Simulation summary

| compound | space group | theory | remark | result | expt. |
|---|---|---|---|---|---|
| K2LiRuH6 | #164 | r2SCAN meta-GGA | - | atomic volume 14.3 Å^3/atom | - |
| KMgH3 | #221 | r2SCAN meta-GGA | - | formation energy -0.36 eV/atom | - |
| Ba2IrO5 | #62 | r2SCAN+rVV10 | - | bulk modulus K 98 GPa | - |
| omeiite (OsAs2) | #58 | HSE06 hybrid DFT | - | net magnetic moment μ 0.00 μB per atom | - |
| AgVCl5 | #2 | r2SCAN meta-GGA | - | calculated bandgap energy 0.48 eV | - |
| SbSe2 | C2/m | diffusion Monte Carlo on cohesion (with LDA's fixed nodes, against r2SCAN+rVV10) | - | DMC correction to E_coh -0.22 eV/atom | - |
| adamite-type Co2(PO4)(OH) | - | HSE06 hybrid DFT | - | average altermagnetic spin splitting (HSE06) 0.007 eV | - |
| CaFeOSe | #36 | r2SCAN meta-GGA | - | bulk modulus K 65 GPa | - |
| Sc3Au4Zn2 | I4/mmm | r2SCAN meta-GGA | - | mass density 10.88 g/cm³; ΔE vs. competing phases 39 meV/atom; cohesive energy Ec 3.89 eV/atom; total DOS at the Fermi energy 0.22 per eV per atom | - |
| Ca3BiP | #221 | r2SCAN+rVV10 | - | calculated bandgap energy 0.64 eV | - |
| tetragonal GeS2 | #122 | r2SCAN+rVV10 | - | mass density 3.25 g/cm³; ΔE vs. competing phases -118 meV/atom; cohesive energy Ec 3.80 eV/atom | GeS2 (phase not stated): density = 3.01 g/cm³, cohesive energy = 3.63 eV per atom (heats of formation) |
| YTa3C4 | #65 | r2SCAN meta-GGA | - | net magnetic moment μ 0.00 μB per atom | - |
| Fe2Ge3O8 | C2/m | r2SCAN+U | - | maximum atomic magnetic moment μ_max 3.37 μB; saturation magnetisation μ_0M_s 0.00 T; energy advantage of parallel spin alignment over the best alternative arrangement -2 meV per magnetic atom | - |
| Y5Co5Ga | #63 | r2SCAN meta-GGA | - | formation energy -0.20 eV/atom | - |
| SiB3(301) surface | #74 | r2SCAN meta-GGA | may be polar | E_surf 2.28 J/m^2 | - |
| Zr3Cr2Ga6 | #59 | DFT (PBEsol) | - | bulk modulus K 128 GPa | - |